DFT results

Task: estimate the revPBE+D3 result for NaBa₄Sb₃O₁₂ in Im-3m (remark: of the electrons alone, at long wavelengths).
Answer: refractive index (RI) 2.09 and refractive index anisotropy (Δn) 0.000